Simulation summary

We ran GGA-PBEsol on Ru7Al2 (P-3m1) (fixed Fe7Al2 cell) and found that its calculated band gap is 0.00 eV.

When Hf2Ru (I4/mmm) is calculated with HSE, the calculated band gap is 0.00 eV.

When W3MoS3Se5 (P3m1) (-2% biaxial strain in the (0001) plane) is calculated with HSE06+D3(BJ), the calculated band gap is 1.25 eV.

When AcF2I (P-3m1) ([1-100] axis strained uniaxially by -0.8%) is calculated with HSE06+D3(BJ), the calculated band gap is 5.30 eV.

When SbTe5 (P2/m) (+1% (001) biaxial strain) is calculated with r²SCAN, the calculated band gap is 0.00 eV.

We ran HSE on PtTe5 (P2/m) (+3.38% shear deformation between [010] and [100]) and found that its calculated band gap is 0.00 eV.

We ran HSE12s on LaZnAl (Imm2) and found that its calculated band gap is 0.00 eV.

We ran SCAN+rVV10 on zirconium triselenide (P2_1/m) ((001)-plane biaxial strain: +3%, cell clamped out of plane) and found that its calculated band gap is 0.89 eV. As measured, unstrained ZrSe3 (ZrSe3 type, P21/m) has an optical gap of 1.25 eV.

We ran HSE on Na5LiO6 (Cm) and found that its calculated band gap is 4.30 eV.

When Co2AlGe2 (P-3m1) ((0001)-plane biaxial strain: +2%, cell clamped out of plane) is calculated with HSE, the calculated band gap is 0.00 eV.

We ran revPBE0 on SnSiS4 (I-4) (on the lattice of GeSiS4) and found that its calculated band gap is 4.00 eV.

We ran r2SCAN-L on Ru2Al3 (I4/mmm) ([100] axis strained uniaxially by +1%) and found that its calculated band gap is 0.00 eV.